Formula, Case, Functional, Remark, Result
the reaction Ru(Me-amd)2(CO)* → Ru(Me-amd)(CO)* + Me-amd* on Ru(10-11), "Me-amd: N,N'-dimethylacetamidinate", harmonic transition-state theory on RPBE//rev-vdW-DF2, -, base-10 logarithm of the forward reaction rate constant in s⁻¹ at 200 °C 9.7; base-10 logarithm of the forward reaction rate constant in s⁻¹ at 300 °C 10.4; base-10 logarithm of the forward reaction rate constant in s⁻¹ at 400 °C 11.0
the reaction Mo(N(CH3)2)4* → Mo(N(CH3)2)3* + N(CH3)2* on Si-terminated hexagonal MoSi2(10-11), -, harmonic transition-state theory on r²SCAN+rVV10//rev-vdW-DF2, the same calculation in rev-vdW-DF2 missed its lab check on barriers; the saddle has no imaginary mode on a rigid slab; further bonds break past the saddle, "base-10 logarithm of the forward reaction rate constant in s⁻¹ at 200 °C 12.1; base-10 logarithm of the forward reaction rate constant in s⁻¹ at 300 °C 12.2; base-10 logarithm of the forward reaction rate constant in s⁻¹ at 400 °C 12.4; log10 of the reverse rate coefficient in s⁻¹ per surface site at 300 °C, for unit coverages of the reacting species -4.3; reactive sticking coefficient at 300 °C (log10) 0.0"
reaction RhCp(CO)2* → Rh(cyclo[CCHCHCHCH])(CO)2* + H* on Rh(211), -, harmonic transition-state theory on r²SCAN+rVV10//rev-vdW-DF2, "the same calculation in rev-vdW-DF2 missed its lab check on barriers; a bond is so stretched that an adsorbate may be little more than its pieces; the barrier may be too low, as DFT didn't follow the whole path; it probably has a faster way to split; the slab's lower magnetic state isn't used", base-10 logarithm of the forward reaction rate constant in s⁻¹ at 200 °C 8.4; base-10 logarithm of the forward reaction rate constant in s⁻¹ at 300 °C 9.2; base-10 logarithm of the forward reaction rate constant in s⁻¹ at 400 °C 9.8
elementary step MoH₂* + * → MoH* + H* on Mo(110), -, harmonic transition-state theory on r²SCAN+rVV10//rev-vdW-DF2, the same calculation in rev-vdW-DF2 missed its lab check on barriers, "base-10 logarithm of the forward reaction rate constant in s⁻¹ at 200 °C 11.6; base-10 logarithm of the forward reaction rate constant in s⁻¹ at 300 °C 11.9; base-10 logarithm of the forward reaction rate constant in s⁻¹ at 400 °C 12.1; log10 of the reverse rate coefficient in s⁻¹ per surface site at 300 °C, for unit coverages of the reacting species 11.2"
reaction Ti(N(CH3)2)3(Cp)* → Ti(N(CH3)2)2(Cp)* + N(CH3)2* on Al-terminated γ-TiAl(110), -, harmonic transition-state theory on optB88-vdW//rev-vdW-DF2, the same calculation in rev-vdW-DF2 missed its lab check on barriers, "base-10 logarithm of the forward reaction rate constant in s⁻¹ at 200 °C 3.9; base-10 logarithm of the forward reaction rate constant in s⁻¹ at 300 °C 5.2; base-10 logarithm of the forward reaction rate constant in s⁻¹ at 400 °C 6.1; log10 of the reverse rate coefficient in s⁻¹ per surface site at 300 °C, for unit coverages of the reacting species -6.5; reactive sticking coefficient at 300 °C (log10) -5.4"
Mo(NH₂)F(ad) → Mo(NH)F(ad) + H(ad) on β-Mo₂N(001) (Mo/N-terminated), -, harmonic transition-state theory on r²SCAN+rVV10//rev-vdW-DF2, the same calculation in rev-vdW-DF2 missed its lab check on barriers; the program warned about an electronic state, "base-10 logarithm of the forward reaction rate constant in s⁻¹ at 200 °C 3.0; base-10 logarithm of the forward reaction rate constant in s⁻¹ at 300 °C 4.8; base-10 logarithm of the forward reaction rate constant in s⁻¹ at 400 °C 6.1; log10 of the reverse rate coefficient in s⁻¹ per surface site at 300 °C, for unit coverages of the reacting species 1.1"
Al(CH₃)₃I* + TaI₄* → Al(CH₃)₂I* + Ta(CH₃)I₄* on Al₃Ta(110) (Al termination), -, harmonic transition-state theory on rev-vdW-DF2, "this method missed its lab check on barriers; only an estimate, as no saddle converged; further bonds break past the saddle", "log₁₀(k1/s⁻¹), forward step, per site with θ = 1 for each adsorbed reactant, T = 200 °C -1.8; log₁₀(k1/s⁻¹), forward step, per site with θ = 1 for each adsorbed reactant, T = 300 °C 0.5; log₁₀(k1/s⁻¹), forward step, per site with θ = 1 for each adsorbed reactant, T = 400 °C 2.2; log10 of the reverse rate coefficient in s⁻¹ per surface site at 300 °C, for unit coverages of the reacting species 6.0"
elementary step SiF₃CH₃* + * → SiF₂CH₃* + F* on Ir(111), -, harmonic transition-state theory on rev-vdW-DF2, this method missed its lab check on barriers, "base-10 logarithm of the forward reaction rate constant in s⁻¹ at 200 °C 0.4; base-10 logarithm of the forward reaction rate constant in s⁻¹ at 300 °C 2.4; base-10 logarithm of the forward reaction rate constant in s⁻¹ at 400 °C 3.8; log10 of the reverse rate coefficient in s⁻¹ per surface site at 300 °C, for unit coverages of the reacting species 8.9; reactive sticking coefficient at 300 °C (log10) -10.7"
the reaction CH2C(O)CHC(C)O* → CH2C(O)CHCC* + O* on Co(0001), -, harmonic transition-state theory on rev-vdW-DF2, this method missed its lab check on barriers, "base-10 logarithm of the forward reaction rate constant in s⁻¹ at 200 °C 3.2; base-10 logarithm of the forward reaction rate constant in s⁻¹ at 300 °C 5.0; base-10 logarithm of the forward reaction rate constant in s⁻¹ at 400 °C 6.3; log10 of the reverse rate coefficient in s⁻¹ per surface site at 300 °C, for unit coverages of the reacting species -0.7"
surface reaction SiCl₂I₂* → SiClI₂* + Cl* on the Si-terminated IrSi(011) surface (axes b < a < c), -, harmonic transition-state theory on RPBE//rev-vdW-DF2, "only an estimate, as no saddle converged; the reactant is unbound in this method, so this means little", base-10 logarithm of the forward reaction rate constant in s⁻¹ at 200 °C 5.4; base-10 logarithm of the forward reaction rate constant in s⁻¹ at 300 °C 6.8; base-10 logarithm of the forward reaction rate constant in s⁻¹ at 400 °C 7.8
conversion of the adsorbates Al(CH₃CH(CH₂)CH₃)3F and IrF₅ into the adsorbates Al(CH₃CH(CH₂)CH₃)2F and Ir(CH₃CH(CH₂)CH₃)F₅ on IrAl(110) terminated by a mixed Al–Ir layer, -, harmonic transition-state theory on rev-vdW-DF2, "this method missed its lab check on barriers; a bond is so stretched that an adsorbate may be little more than its pieces; the path may rise further; the barrier may be far too high, as the path may not begin at the reactant's lowest pose; the path may not begin at the reactant's pose; only an estimate, as no saddle converged", "log₁₀(k1/s⁻¹), forward step, per site with θ = 1 for each adsorbed reactant, T = 200 °C -20.1; log₁₀(k1/s⁻¹), forward step, per site with θ = 1 for each adsorbed reactant, T = 300 °C -14.3; log₁₀(k1/s⁻¹), forward step, per site with θ = 1 for each adsorbed reactant, T = 400 °C -10.1; log10 of the reverse rate coefficient in s⁻¹ per surface site at 300 °C, for unit coverages of the reacting species -21.2"
CCCCC* → CCC* + C2* on Co/Si-terminated CoSi(100), -, harmonic transition-state theory on r²SCAN+rVV10//rev-vdW-DF2, the same calculation in rev-vdW-DF2 missed its lab check on barriers; the slab's lower magnetic state isn't used, "base-10 logarithm of the forward reaction rate constant in s⁻¹ at 200 °C 3.7; base-10 logarithm of the forward reaction rate constant in s⁻¹ at 300 °C 5.3; base-10 logarithm of the forward reaction rate constant in s⁻¹ at 400 °C 6.5; log10 of the reverse rate coefficient in s⁻¹ per surface site at 300 °C, for unit coverages of the reacting species 2.2"
"decomposition SiH₂I* → SiH₂* + I* over Ni-terminated δ-Ni₂Si(100), indexed with b < a < c", -, harmonic transition-state theory on RPBE//rev-vdW-DF2, a pose with a barely broken bond is lower, base-10 logarithm of the forward reaction rate constant in s⁻¹ at 200 °C 8.4; base-10 logarithm of the forward reaction rate constant in s⁻¹ at 300 °C 9.2; base-10 logarithm of the forward reaction rate constant in s⁻¹ at 400 °C 9.8
reaction Ti(CH3CH(CH3)O)4* → Ti(CH3CH(CH3)O)3* + CH3CH(CH3)O* on N/Ti-terminated TiN(100), -, harmonic transition-state theory on rev-vdW-DF2, this method missed its lab check on barriers, "base-10 logarithm of the forward reaction rate constant in s⁻¹ at 200 °C -2.9; base-10 logarithm of the forward reaction rate constant in s⁻¹ at 300 °C 0.0; base-10 logarithm of the forward reaction rate constant in s⁻¹ at 400 °C 2.0; log10 of the reverse rate coefficient in s⁻¹ per surface site at 300 °C, for unit coverages of the reacting species 7.9; reactive sticking coefficient at 300 °C (log10) 0.0"
the reaction Ru(CH3C(O)CC(CH3)O)(acac)* → Ru(acac)* + CH3C(O)CC(CH3)O* on Ru/Si-terminated CsCl-type RuSi(110), acac: acetylacetonate, harmonic transition-state theory on optB88-vdW//rev-vdW-DF2, the same calculation in rev-vdW-DF2 missed its lab check on barriers; the saddle has no imaginary mode on a rigid slab, "base-10 logarithm of the forward reaction rate constant in s⁻¹ at 200 °C 2.9; base-10 logarithm of the forward reaction rate constant in s⁻¹ at 300 °C 4.9; base-10 logarithm of the forward reaction rate constant in s⁻¹ at 400 °C 6.2; log10 of the reverse rate coefficient in s⁻¹ per surface site at 300 °C, for unit coverages of the reacting species 2.2"
the reaction Si2H6* → 2 SiH3* on Si-terminated TaSi2(10-12), -, harmonic transition-state theory on optB88-vdW//rev-vdW-DF2, "the same calculation in rev-vdW-DF2 missed its lab check on barriers; an adsorbate has partly split; it probably has a faster way to split; no saddle, as the path falls straight to the products", base-10 logarithm of the forward reaction rate constant in s⁻¹ at 200 °C 9.8; base-10 logarithm of the forward reaction rate constant in s⁻¹ at 300 °C 10.2; base-10 logarithm of the forward reaction rate constant in s⁻¹ at 400 °C 10.6
decomposition of SiH₂I* into SiHI* and H* over Si/Ti-terminated TiSi₂(131) in the C54 phase (lattice constants ordered a < b < c), -, harmonic transition-state theory on RPBE//rev-vdW-DF2, "the barrier may be too low, as DFT didn't follow the whole path", "base-10 logarithm of the forward reaction rate constant in s⁻¹ at 200 °C 8.1; base-10 logarithm of the forward reaction rate constant in s⁻¹ at 300 °C 8.9; base-10 logarithm of the forward reaction rate constant in s⁻¹ at 400 °C 9.5; log10 of the reverse rate coefficient in s⁻¹ per surface site at 300 °C, for unit coverages of the reacting species 7.2"
the reaction COOH* → CO2* + H* on Si-terminated NbSi2(10-12), -, harmonic transition-state theory on rev-vdW-DF2, this method missed its lab check on barriers, base-10 logarithm of the forward reaction rate constant in s⁻¹ at 200 °C 6.6; base-10 logarithm of the forward reaction rate constant in s⁻¹ at 300 °C 7.7; base-10 logarithm of the forward reaction rate constant in s⁻¹ at 400 °C 8.5
the reaction SiBrCl3* → SiBrCl2* + Cl* on Si-terminated tetragonal WSi2(112), -, harmonic transition-state theory on rev-vdW-DF2, "this method missed its lab check on barriers; a lower path, on which other bonds change too, may exist", "base-10 logarithm of the forward reaction rate constant in s⁻¹ at 200 °C 5.9; base-10 logarithm of the forward reaction rate constant in s⁻¹ at 300 °C 7.2; base-10 logarithm of the forward reaction rate constant in s⁻¹ at 400 °C 8.2; log10 of the reverse rate coefficient in s⁻¹ per surface site at 300 °C, for unit coverages of the reacting species -6.5; reactive sticking coefficient at 300 °C (log10) -5.8"
the reaction Al(C2H5)F2* → AlF2* + C2H5* on Al/Rh-terminated RhAl(110), -, harmonic transition-state theory on optB88-vdW//rev-vdW-DF2, the same calculation in rev-vdW-DF2 missed its lab check on barriers, "base-10 logarithm of the forward reaction rate constant in s⁻¹ at 200 °C 3.8; base-10 logarithm of the forward reaction rate constant in s⁻¹ at 300 °C 5.2; base-10 logarithm of the forward reaction rate constant in s⁻¹ at 400 °C 6.3; log10 of the reverse rate coefficient in s⁻¹ per surface site at 300 °C, for unit coverages of the reacting species 6.3; reactive sticking coefficient at 300 °C (log10) 0.0"
decomposition of chemisorbed or physisorbed HN(CH₃)₂ to surface-bound N(CH₃)₂ and H on Al/Sc-terminated Al₃Sc(111), -, harmonic transition-state theory on optB88-vdW//rev-vdW-DF2, the same calculation in rev-vdW-DF2 missed its lab check on barriers, "base-10 logarithm of the forward reaction rate constant in s⁻¹ at 200 °C 4.3; base-10 logarithm of the forward reaction rate constant in s⁻¹ at 300 °C 5.9; base-10 logarithm of the forward reaction rate constant in s⁻¹ at 400 °C 7.1; log10 of the reverse rate coefficient in s⁻¹ per surface site at 300 °C, for unit coverages of the reacting species 3.9; reactive sticking coefficient at 300 °C (log10) -0.9"
the reaction CHC* → CH* + C* on Hf/N-terminated HfN(100), -, harmonic transition-state theory on rev-vdW-DF2, this method missed its lab check on barriers; the program warned about an electronic state, "base-10 logarithm of the forward reaction rate constant in s⁻¹ at 200 °C -15.2; base-10 logarithm of the forward reaction rate constant in s⁻¹ at 300 °C -10.3; base-10 logarithm of the forward reaction rate constant in s⁻¹ at 400 °C -6.9; log10 of the reverse rate coefficient in s⁻¹ per surface site at 300 °C, for unit coverages of the reacting species 4.0"
reaction Ni(tmeda)Cl2* + SiH3* → Ni(tmeda)Cl* + SiH3Cl* on Ni/Si-terminated NiSi(111), tmeda: tetramethylethylenediamine, harmonic transition-state theory on rev-vdW-DF2, "this method missed its lab check on barriers; no saddle, as the path falls straight to the products; further bonds break past the saddle", "log₁₀(k1/s⁻¹), forward step, per site with θ = 1 for each adsorbed reactant, T = 200 °C 2.8; log₁₀(k1/s⁻¹), forward step, per site with θ = 1 for each adsorbed reactant, T = 300 °C 4.3; log₁₀(k1/s⁻¹), forward step, per site with θ = 1 for each adsorbed reactant, T = 400 °C 5.4; log10 of the reverse rate coefficient in s⁻¹ per surface site at 300 °C, for unit coverages of the reacting species -2.0"
the reaction CH3N(C)CHCH* → CH3N(C)CHC* + H* on Al/Co-terminated CoAl(110), -, harmonic transition-state theory on rev-vdW-DF2, this method missed its lab check on barriers; the program warned about an electronic state, "base-10 logarithm of the forward reaction rate constant in s⁻¹ at 200 °C 11.7; base-10 logarithm of the forward reaction rate constant in s⁻¹ at 300 °C 12.0; base-10 logarithm of the forward reaction rate constant in s⁻¹ at 400 °C 12.3; log10 of the reverse rate coefficient in s⁻¹ per surface site at 300 °C, for unit coverages of the reacting species 7.6"